Calculated properties

[rev-vdW-DF2] Ni(CO)4 adsorbed on the Al/Ni-terminated NiAl(110) surface: nearest-neighbor distance from adsorbate Ni to surface Ni = 2.67 Å, shortest C-Ni distance (adsorbate C, surface Ni) = 1.80 Å, shortest C-Al distance (adsorbate C, surface Al) = 2.35 Å, shortest O-Al distance (adsorbate O, surface Al) = 2.11 Å, largest Ni-C bond length inside the adsorbate = 1.98 Å, largest C-O bond length inside the adsorbate = 1.23 Å